{"compound": "glassy Si30.2Al11.2O21.7N36.9", "method": "r2SCAN with HSE06's shift", "remark": "a learned potential made the glass", "calculated Tauc gap [eV]": 4.97, "refractive index at 633 nm": 1.876}